the reaction RuO3(OH)* → RuO3* + OH* on Ru(10-15) / optB88-vdW//rev-vdW-DF2 (remark: the same calculation in rev-vdW-DF2 missed its lab check) / activation barrier relative to the adsorbed reactant: 0.28 eV
dissociation of adsorbed NH into adsorbed H and N on NH-covered Mo(110) (precoverage 7.1 nm⁻²), 1.12 nm² cell / RPBE//rev-vdW-DF2 (remark: the layer rearranges into a higher form than its reference, and a lower one may exist; the layer has a lower arrangement that the search missed; the search may have missed a lower arrangement of the layer) / activation barrier relative to the adsorbed reactant: 1.23 eV